Compound & Case & Theory & Remark & Energy relative to the monoclinic phase [meV per formula unit] \\
\hline
tetragonal (P42/nmc) ZrO2 with Al on 12.5% of the cation sites and W on 6.25% of the cation sites & stress-free, one quasi-random Zr26Al4W2O64 cell & DFT (r2SCAN) & the same calculation in r2SCAN+rVV10 missed its lab check; the tetragonal cell is distorted, and is tetragonal only on average & 2.4 \\